First-principles data

compound	symmetry	functional	theoretical band gap [eV]
Yb3GeO	Pnma	HSE06	0.00